Crystal & Case & Theory & Remark & Bare-substrate work function [eV] \\
\hline
bare Al(111) surface & ordered monolayer of the phosphonic acid C11H25O3P (R-PO(OH)2 → RPO3H* + ½ H2, R = undecyl), 4.84 molecules per nm², 1 per cell & optB88-vdW on rev-vdW-DF2 geometries & not checked against measurements; noisy by about 0.05 eV & 4.26 \\